| Formula | Symmetry | Case | Method | Result |
|---|---|---|---|---|
| RbKAgP | P21/m | neutral K-on-Rb antisite, 32-atom cell | r2SCAN | calculated largest energy gap near the Fermi level 1.457 eV; calculated energy gap between occupied and unoccupied states 1.457 eV |
| LaYMn2Al6 | Fm-3m | - | PBEsol | bulk elastic modulus 93 GPa |